Simulation summary

Task: estimate the r2SCAN meta-GGA result for Sn substituting for Sb in La2Sb (space group I4/mmm) (1 in 10).
Answer: DOS within ~0.4 eV of EF 1.036 states/eV per atom

Q: What does PET-OMat-S+D3(BJ) (machine-learned potential) give for Cd₅HgSe₃Te₃ (space group Cm, monoclinic)?
A: The minimum optical phonon frequency ω_min at the Γ point (imaginary modes negative) is 19.73 cm-1.

Q: What does EAM (force field) give for a (100)-oriented CoNiAl₂ surface (space group I4/mmm, tetragonal) (10.1 Å film)?
A: The surface energy σ is 2.4 J/m^2.

Task: estimate the HSE06@PBE result for a (112̄0)-oriented LiNbO3-type lithium metatantalate surface (7.8 Å film).
Answer: calculated minimum direct energy gap 4.876 eV
Measurements on bulk LiTaO3 (R3c) find a smallest direct gap of 4.9 eV (298 K).